Computed values

Within PET-OMat-S (machine-learned potential), Ru8Cu (I4/mmm) is found to have a V/N of 13.7 Å3/atom.
Within HSE06 hybrid DFT, HfNb3In2 (P1) (-3% biaxial strain in the (001) plane) is found to have a density of states within about 0.4 eV of the Fermi energy of 0.514 states/eV per atom, a strain energy E_s of 26.31 meV atom⁻¹ and a half-trace of the in-plane stress tensor (compression negative) of -7.513 GPa.
Ir3Mg4 (R-3m) was studied in DFT (PBEsol), where its minimum optical phonon frequency ω_min at the Γ point (imaginary modes negative) equals 25.20 cm⁻¹.
A two-dimensional (2D) nanosheet of PdNb2Se6 was studied in DFT (PBEsol), where its work function equals 5.21 eV.